DFT results

EuAl<sub>2</sub>Cl<sub>8</sub> (P2/c, No. 13) by r²SCAN+rVV10 => r.m.s. amplitude of vibration of europium parallel to the a axis at 298 K 0.178 angstrom, b-axis RMS displacement of Eu at 298 K 0.134 angstrom, root mean square atomic displacement (Eu, ∥ c, 298 K) 0.165 angstrom, r.m.s. amplitude of vibration of aluminum parallel to the a axis at 298 K 0.171 angstrom, b-axis RMS displacement of Al at 298 K 0.131 angstrom, root mean square atomic displacement (Al, ∥ c, 298 K) 0.159 angstrom
Bi2WO6 (Pca21) by r²SCAN => r.m.s. amplitude of vibration of bismuth parallel to the a axis at 298 K 0.082 angstrom, b-axis RMS displacement of Bi at 298 K 0.083 angstrom, root mean square atomic displacement (Bi, ∥ c, 298 K) 0.086 angstrom, r.m.s. amplitude of vibration of tungsten parallel to the a axis at 298 K 0.062 angstrom, b-axis RMS displacement of W at 298 K 0.063 angstrom, root mean square atomic displacement (W, ∥ c, 298 K) 0.060 angstrom
Ba6PtTi5O18 (P3m1) by r²SCAN => root mean square atomic displacement (O, ∥ c, 298 K) 0.082 angstrom, O RMS displacement ⊥ c at 298 K 0.083 angstrom
YIn2AlS6 (C2/c) by r²SCAN+rVV10 => r.m.s. amplitude of vibration of yttrium parallel to the a axis at 298 K 0.155 angstrom, b-axis RMS displacement of Y at 298 K 0.105 angstrom, root mean square atomic displacement (Y, ∥ c, 298 K) 0.098 angstrom, r.m.s. amplitude of vibration of indium parallel to the a axis at 298 K 0.124 angstrom, b-axis RMS displacement of In at 298 K 0.110 angstrom, root mean square atomic displacement (In, ∥ c, 298 K) 0.120 angstrom
Ba<sub>2</sub>LaMoO<sub>6</sub> (P2<sub>1</sub>/c, No. 14) by r²SCAN+U => r.m.s. amplitude of vibration of barium parallel to the a axis at 298 K 0.100 angstrom, b-axis RMS displacement of Ba at 298 K 0.105 angstrom, root mean square atomic displacement (Ba, ∥ c, 298 K) 0.099 angstrom, r.m.s. amplitude of vibration of lanthanum parallel to the a axis at 298 K 0.074 angstrom, b-axis RMS displacement of La at 298 K 0.072 angstrom, root mean square atomic displacement (La, ∥ c, 298 K) 0.076 angstrom
LiYSiO<sub>4</sub> (P2<sub>1</sub>/c, No. 14) by r²SCAN => r.m.s. amplitude of vibration of lithium parallel to the a axis at 298 K 0.116 angstrom, b-axis RMS displacement of Li at 298 K 0.091 angstrom, root mean square atomic displacement (Li, ∥ c, 298 K) 0.124 angstrom, r.m.s. amplitude of vibration of yttrium parallel to the a axis at 298 K 0.064 angstrom, b-axis RMS displacement of Y at 298 K 0.066 angstrom, root mean square atomic displacement (Y, ∥ c, 298 K) 0.065 angstrom
CaNi<sub>2</sub>O<sub>4</sub> (P2/c, No. 13) by r²SCAN+U => r.m.s. amplitude of vibration of calcium parallel to the a axis at 298 K 0.087 angstrom, b-axis RMS displacement of Ca at 298 K 0.084 angstrom, root mean square atomic displacement (Ca, ∥ c, 298 K) 0.075 angstrom, r.m.s. amplitude of vibration of nickel parallel to the a axis at 298 K 0.060 angstrom, b-axis RMS displacement of Ni at 298 K 0.055 angstrom, root mean square atomic displacement (Ni, ∥ c, 298 K) 0.067 angstrom
RbBiS2 (R-3m) by r²SCAN+rVV10 => root mean square atomic displacement (Rb, ∥ c, 298 K) 0.119 angstrom, Rb RMS displacement ⊥ c at 298 K 0.136 angstrom, root mean square atomic displacement (Bi, ∥ c, 298 K) 0.116 angstrom, Bi RMS displacement ⊥ c at 298 K 0.112 angstrom, root mean square atomic displacement (S, ∥ c, 298 K) 0.104 angstrom, S RMS displacement ⊥ c at 298 K 0.114 angstrom
Er<sub>6</sub>CoBr<sub>10</sub> (P-1, No. 2) by r²SCAN+rVV10 => r.m.s. amplitude of vibration of bromine parallel to the a axis at 298 K 0.137 angstrom, b-axis RMS displacement of Br at 298 K 0.135 angstrom, root mean square atomic displacement (Br, ∥ c, 298 K) 0.135 angstrom
Na<sub>2</sub>Ti<sub>3</sub>Cl<sub>8</sub> (C2/m, No. 12) by r²SCAN+U => r.m.s. amplitude of vibration of chlorine parallel to the a axis at 298 K 0.135 angstrom, b-axis RMS displacement of Cl at 298 K 0.137 angstrom, root mean square atomic displacement (Cl, ∥ c, 298 K) 0.136 angstrom
GaSiAsS (P3m1, No. 156) by r²SCAN+rVV10 => root mean square atomic displacement (Ga, ∥ c, 298 K) 0.118 angstrom, Ga RMS displacement ⊥ c at 298 K 0.096 angstrom, root mean square atomic displacement (Si, ∥ c, 298 K) 0.117 angstrom, Si RMS displacement ⊥ c at 298 K 0.090 angstrom, root mean square atomic displacement (As, ∥ c, 298 K) 0.118 angstrom, As RMS displacement ⊥ c at 298 K 0.089 angstrom
Sr<sub>3</sub>AlP<sub>3</sub> (Pnma, No. 62) by r²SCAN+rVV10 => r.m.s. amplitude of vibration of phosphorus parallel to the a axis at 298 K 0.096 angstrom, b-axis RMS displacement of P at 298 K 0.089 angstrom, root mean square atomic displacement (P, ∥ c, 298 K) 0.093 angstrom